Calculations on oxygen vacancy near the interface of silicon (001) with SiO₂ (5.3 Å deep in a-SiO₂, measured from interface 1) with TASK (remark: one site in one model; shallow levels aren't counted) yield a charge state stable for all Fermi levels in the Si band gap of 0.00 e.
Calculations on an O vacancy near the interface of ZrO₂/SiO₂ on the Si(001) substrate (d = 1.7 Å into a-SiO₂ from the second SiO₂–ZrO₂ interface (#3), 2 Si nearest neighbours) with hybrid DFT (HSE06) (remark: one site in one model) yield a total spin moment in charge state +2 of 0.00 Bohr magnetons and a shortest Si-Si distance across the vacancy in charge state +2 of 3.96 angstrom.
Calculations on the reaction Ni(iPr-dad)2(g) + SiCl4(g) + 8 H2(g) → NiSi(s) + 4 CH3CHCH2(g) + 2 C2H4(g) + 4 HCl(g) + 4 NH3(g) (iPr-dad: 1,4-diisopropyl-1,4-diazabutadiene) with r2SCAN+rVV10//rev-vdW-DF2 (remark: this method missed its lab check, putting depositions too far uphill) yield a reaction energy (electronic) of 2.20 eV, a Gibbs free energy of reaction at 200 °C and 1 bar partial pressure of each gas of -1.65 eV, a Gibbs free energy of reaction at 300 °C and 1 bar partial pressure of each gas of -2.58 eV and a Gibbs free energy of reaction at 400 °C and 1 bar partial pressure of each gas of -3.48 eV.
With HSE06+D3(BJ)//r2SCAN+rVV10, we obtain for an adsorbed S monomer on the clean (0001) surface of beta-Si₃N₄ (remark: not checked against measurements; the adatom is metastable, as it's lower once it enters or rearranges the surface; the surface is metastable, as it has a lower form) an adatom binding energy relative to the free atom (negative = bound) of -3.867 eV.
Calculations on 1.4×10²¹ cm⁻³ Se-doped GaAlAs₂ (P-4m2 host, As-site dopant fraction 6.25%) (long-range-ordered alloy, regularly spaced neutral dopants, constrained to the pristine r2SCAN cell) with DFT (r2SCAN) (remark: not checked against measurements; rough, as the carriers share unlike valleys) yield a mean Δa/a_0 (free cell) of 0.205 %, a c-axis lattice strain upon cell relaxation of 0.292 %, a linear strain transverse to c on releasing the cell constraint of 0.162 %, a linear lattice dilation per unit dopant density of 1.50 Å^3 and a calculated bandgap shift caused solely by the dopants' lattice strain of -0.022 eV.
Calculations on the reaction Ta-O + CH3OH → Ta-OCH3 + H-O of one molecule with one Ta-O bond in vitreous Ta₂O₅ (lowest value found among bonds of this type) with r2SCAN+rVV10 (remark: this method missed its lab check on reaction energies; a learned potential made the glass; the search is unsure in glasses with a metal; the attacked bond doesn't fully break) yield a product-state energy with the free molecule plus empty glass as the zero of energy (negative = more stable) of -0.78 eV.
With r2SCAN on HSE06 geometries, we obtain for Cr_Ti in rutile TiO₂ (charge -1, spin 3/2, about D2h symmetry) a total chromium spin population of 2.74 electrons, a total oxygen spin population of 0.11 electrons and a total titanium spin population of 0.15 electrons.
Calculations on O at a vacancy of Au near Au on Al's site in AuAl2 (Fm-3m) with RPBE (remark: not checked against measurements) yield a formation energy relative to that of interstitial O next to a vacancy of Al of -0.90 eV.
With RPBE//rev-vdW-DF2, we obtain for the net reaction Mo(C₆H₆)₂(gas) + 8 O₃(gas) → Mo(solid) + 12 CO₂(gas) + 6 H₂(gas) (remark: this method missed its lab check, putting depositions too far uphill) a reaction energy (electronic) of -60.10 eV, a Gibbs free energy of reaction at 200 °C and 1 bar partial pressure of each gas of -66.29 eV, a Gibbs free energy of reaction at 300 °C and 1 bar partial pressure of each gas of -67.45 eV and a Gibbs free energy of reaction at 400 °C and 1 bar partial pressure of each gas of -68.61 eV.
With LAK ΔSCF on r2SCAN geometries, we obtain for the nearest metal to an H on metal at an O vacancy holding two H (charge 0) in amorphous In-Zn oxide (In:Zn = 1:1) (remark: not checked against measurements; a learned potential made the glass; some sites aren't minima in HSE06; some sites include a lasting rearrangement of the glass) a Zn 2p BE shift vs. the defect-free film's Zn mean (highest of 5 sites occupied by Zn) of 0.34 eV and a 1-standard-deviation spread of the Zn 2p XPS chemical shift over the 5 sites at which that atom is zinc of 0.25 eV.
Calculations on a Zr atom (in C9H17N2Zr; bonded to 2 N and 5 C, and to Ge of the surface) of the adsorbed product of the step ZrCp(NMe2)3 → Zr(C5H5)(NMe2)2* + NMe2* on bare Ge(100) slab with p(2×2) dimer buckling (surface coverage 0.78 nm⁻²) with r2SCAN+rVV10 (remark: the product may have lower forms) yield a distance from Zr to its nearest bonded N neighbour of 2.01 angstrom, a longest Zr–N bond length of 2.32 angstrom, a distance from Zr to its nearest bonded C neighbour of 2.49 angstrom, a longest Zr–C bond length of 2.54 angstrom, a distance from adsorbate Zr to the bonded surface Ge atom of 2.71 angstrom and a height along the surface normal, measured from the adsorbate-free slab's topmost heavy atom of 1.7 angstrom.
With hybrid DFT (HSE06), we obtain for interstitial hydrogen in amorphous indium magnesium zinc oxide (In:Mg:Zn = 3:1:2) (site with 2 In neighbours, averaged over 3 sites) (remark: a learned potential made the glass; not checked against measurements; in r2SCAN it would probably ionise first at some sites) a lowest single-jump barrier, M–H → M′–H, charge -1 of 0.92 eV.
With harmonic transition-state theory on optB88-vdW//rev-vdW-DF2, we obtain for H₂* dissociation to 2 H* on Rh(100) (remark: the same calculation in rev-vdW-DF2 missed its lab check on barriers; it probably has a faster way to split; no saddle was found on the path) a log10 of the rate constant of the forward reaction in s⁻¹ at 200 °C of 12.6, a log10 of the rate constant of the forward reaction in s⁻¹ at 300 °C of 12.7, a log10 of the rate constant of the forward reaction in s⁻¹ at 400 °C of 12.8, a log10(k_rev/s⁻¹) at 300 °C, per site at unit coverages of 7.8 and a log10 of the reactive sticking coefficient at 300 °C of 0.0.
With r2SCAN ΔSCF on HSE06 geometries, we obtain for an O atom (bonded to 1 W at 1.78 Å and 1 Ga at 1.90 Å with an angle of 133°; bonded to the added W; 2.4 Å into the amorphous In3GaZn2O8 from the interface) at W on In's site with added H (charge +4; 4.5 Å into the amorphous In3GaZn2O8 from the interface) in a stack of amorphous HfO2 on amorphous In3GaZn2O8 (remark: atoms' shifts narrowly missed their lab check; one small model of the interface; includes a wider rearrangement of the stack) an O 1s binding energy shift relative to the average inside the defect-free amorphous In₃GaZn₂O₈ of 1.63 eV.
Calculations on interstitial Fe (Feᵢ) diffusion in Ta (#136) with PBEsol on r2SCAN geometries (remark: not checked against measurements) yield a formation energy of the highest transition state for Fe migration, referenced to bulk Fe of 2.57 eV.
With B3LYP-D4/C-PCM, we obtain for the aqueous cleavage of the Si-H bond of Si-H at a corner of a ten-atom cage cut from silicon and capped with H, as on a (111) face (a cluster model of silicon) by HF2⁻ with NH4⁺ (direct mechanism with no adduct intermediate, 3 additional explicit waters, preformed etchant complex at 1 mol/L) (remark: this method missed its lab check) a Gibbs free energy rise ΔG (25 °C, between the two barrier-defining points of ωB97M-V) of 146.5 kJ/mol.
Calculations on vacancy-mediated migration of Fe in ZrN (#225) (substituting for N, as a complex with a vacant N site) with PBEsol on r2SCAN geometries (remark: not checked against measurements; activation energies built on it missed their lab check) yield a migration barrier in all three dimensions of 2.70 eV and an E_saddle,max (solute hops) − E_min (solute–vacancy pair) of 1.92 eV.
With r2SCAN on HSE06 geometries, we obtain for the Ga_Mg–V_Mg pair in B1 MgO (charge +1, spin 1, about C2v symmetry, nucleus: O with 6 Mg at 2.08 to 2.15 Å, 2.93 Å from the atom with the most spin, mean of 4 alike) a ¹⁷O nuclear quadrupole coupling e²Qq/h of -0.77 MHz and a ∫(ρ↑ − ρ↓) dV over the atom's Voronoi cell of 0.038 electrons.
With one-shot HSE06 on r2SCAN+rVV10 orbitals and geometries, we obtain for a free-standing (111) film of 6 cation layers cut from monoclinic (P21/c) ZrO2 (bare, doped with 1 Al for Zr and 1 interstitial H per 49 Å² cell, dopants in the outermost cation layer) (remark: not checked against measurements; includes a lasting rearrangement of the host; the k-mesh can miss a band edge) an ionisation potential of the dopant-side surface of 7.46 eV, an ionization energy at the surface far from the dopants of 7.86 eV, an electron affinity of the surface near the dopants of 2.05 eV, an E_vac − E_CBM at the far surface of 2.45 eV and a calculated band gap E_g (counting any surface states) of 5.41 eV.
Calculations on a Zn atom (bonded to 5 O; to 4 O without the defect; 2.70 Å from the defect) at interstitial H (charge -1; as a hydroxyl; nearest metals Zn at 2.4 Å, In at 2.5 Å, Zn at 2.7 Å, In at 2.8 Å and In at 3.0 Å) in a-In–Ga–Zn–O with cation ratio In:Ga:Zn = 4:1:1 with LAK on r2SCAN geometries (remark: such values missed their lab check; a learned potential made the glass; it may ionize in a larger cell; metals trap two of the electrons, and in HSE06 such forms are almost never as stable as charge +1) yield a ⁶⁷Zn quadrupole coupling C_Q (eQV_zz/h) of 8.8 MHz.
With r2SCAN+rVV10 on rescaled r2SCAN geometries, we obtain for O trapped at a vacancy of B in HfB2 (P6/mmm) (O next to 1 B) (remark: not checked against measurements) a binding energy E_b between the vacancy and the O interstitial (zero-point vibrations omitted, positive if binding is favourable) of 2.96 eV and a trapping energy of interstitial oxygen at the vacancy (positive if trapping is favourable, including r2SCAN zero-point energy) of 3.00 eV.
Calculations on a substrate-free Hf₀.₅Zr₀.₅O₂ film with a thickness of 8 cation layers, cut parallel to the (011) plane of the polar Pca21 crystal (P ∥ c, Hf/Zr layer-ordered, ε = -3% biaxial, 1 OH⁻ on the +P face and 1 H⁺ on the −P face per 35 Å²) with PBEsol on r2SCAN+rVV10 geometries (remark: not checked against measurements; it may have no barrier to the lower form; only metastable) yield a γ_surf (mean of both faces, relative to the equally strained crystal and free H2O at 0 K) of 1.04 J/m2 and an energy relative to unstrained bulk monoclinic (P21/c) phase and free H₂O at 0 K of 407.1 meV per cation.
With transition-state theory on rev-vdW-DF2//r2SCAN+rVV10, we obtain for the reaction Zn-O-H* + AlMe3 → Zn-O-AlMe2* + CH4 (next cycle's ligand exchange; following O-H* + ZnMe2 → O-ZnMe* + CH4 and then O-ZnMe* + H2O → O-Zn(OH)* + CH4; the grafted Zn is bonded to one O and one OH of the surface) on α-cristobalite SiO₂(101) with a single-silanol density of 4.9 nm⁻² (simulation cell of area 1.63 nm²) (remark: r2SCAN+rVV10 missed its lab check on barriers) a log10(k/s⁻¹) from the adsorbed state at 100 °C of 0.5, a log10(k/s⁻¹) from the adsorbed state at 200 °C of 3.3, a log10(k/s⁻¹) from the adsorbed state at 300 °C of 5.1 and a log10(k/s⁻¹) from the adsorbed state at 400 °C of 6.4.
With rev-vdW-DF2, we obtain for Si₂H₆* → 2 SiH₃* at the Si-terminated tetragonal WSi₂(112) surface covered beforehand by 8.0 Cl per square nanometre (A = 1.24 nm²) (remark: this method missed its lab check on clean surfaces' barriers; the surface itself rearranges; the layer has a lower arrangement that the search missed; may include a further rebuilding of the surface; no saddle, and the path may rise further) a peak energy of the proposed reaction pathway with respect to the adsorbed reactant of 2.90 eV and a peak energy of the proposed pathway relative to the adsorbed products at infinite separation of 2.75 eV.
Calculations on a surface O atom (bonded to H and Zn; accepting an H bond from O; 0.6 Å above the adsorbate-free surface's top heavy atom; one of 2 alike) beside intact adsorbed H2O2 on hydroxyl-covered wurtzite-type ZnO(0001) bearing 5.6 bridge-bonded OH groups per square nanometer (surface coverage 0.92 nm⁻²) with PBEsol ΔSCF on r2SCAN+rVV10 geometries (remark: the slab has an unscreened polarization field; the slab's own field lowers the top's lines by roughly 0.2 eV against the substrate's; at best metastable, as a reacted form is lower; a bond of the surface opens) yield a binding energy E_b of the oxygen 1s level with respect to the vacuum level of the surface without adsorbates (calibrated to one measured line) of 534.64 eV and an E_B(O 1s) − E_B(substrate O 1s) of 1.11 eV.
With rev-vdW-DF2, we obtain for an ordered monolayer of the phosphonic acid C12H27O3P (R-PO(OH)2 → RPO3H* + H*, R = dodecyl, H* on a surface anion) on unmodified RuO₂ (110) surface (remark: not checked against measurements; r2SCAN+rVV10's magnetism here may be an artefact; a small difference, which magnifies errors; at one density or more, a proton has passed between the heads, so the equation gives their average form; at one density or more, without spin, though the layer may be magnetic) an incremental reaction energy per added molecule (2.55 → 3.40 nm⁻², negative if exothermic) of -2.6 eV.
Calculations on the Al_Ga–Li_Ga pair in monoclinic Ga₂O₃ (charge -1, spin 1/2, on the Ga site with 4 O at a mean 1.84 Å and the Ga site with 6 O at a mean 2.00 Å, about C1 symmetry, nucleus: Ga with 4 O at 1.83 to 1.86 Å, 4.27 Å from the atom with the most spin) with hybrid DFT (HSE06) yield a ⁶⁹Ga quadrupole coupling constant of 15.5 MHz, an EFG asymmetry parameter η of 0.71 and a ∫(ρ↑ − ρ↓) dV over the atom's Voronoi cell of -0.001 electrons.
Calculations on oxygen vacancy (V_O) in amorphous indium tin zinc oxide with In:Sn:Zn = 3:1:2 (22 sites able to capture electrons sampled, E_F − E_CBM = 0) with hybrid DFT (HSE06) (remark: a learned potential made the glass; not checked against measurements) yield a fraction of sites with stable charge state +2 of 95 % and a fraction of sites with stable charge state 0 of 5 %.
Calculations on a monolayer of In₂SSe₂ adopting the α-In₂Se₃ structure, layer sequence Se–In–S–In–Se from top to bottom (polar start, lower cation fourfold and upper cation sixfold coordinated, relaxed) with DFT (LDA) (remark: not checked against measurements) yield a unit-cell parameter of 3.944 angstrom, a thickness measured from the bottom atomic plane to the top atomic plane of 6.51 angstrom, a height of the central anion layer above the metals' mean position of 0.415 angstrom, a 2D polarization P_z (+z upward, normal to the layers) of -12.53 pC/m and a step in the planar-averaged electrostatic potential, upper vacuum minus lower of -1.415 V.
With LAK on r2SCAN geometries, we obtain for an O atom (bonded to 4 In; 2.58 Å from the defect) at an O vacancy (charge 0; the missing O was bonded to 2 In and 1 Ga; nearest metals In at 1.7 Å, Ga at 1.9 Å, In at 2.4 Å, In at 3.4 Å and In at 3.4 Å) in amorphous In-Ga oxide (In:Ga = 2:1) (remark: such values missed their lab check; a learned potential made the glass; it may ionize in a larger cell; the sign means little, as η is near 1) a nuclear quadrupole coupling constant C_Q of ¹⁷O of 2.33 MHz.
Calculations on Fe_B in zinc-blende BAs (neutral charge state with 1 unpaired electron) with r2SCAN + T-matrix (remark: not checked against measurements; leaves out scattering by the defect's spin or reorientation; rough, as its spin state depends on the k-points) yield a ν_res, lowest resonant scattering frequency of phonons, sharp or broad, from phase shifts of 1.8 THz.
With PBEsol on r2SCAN geometries, we obtain for Hf_i in amorphous Ru₇₀Ta₃₀ (relaxed from the largest voids, site-averaged) (remark: not checked against measurements; a learned potential made the glass) a solution energy with bulk hafnium as the reference state of -0.57 eV and an E_sol at the TS of the minimum-barrier hop (vs. bulk Hf) of 1.57 eV.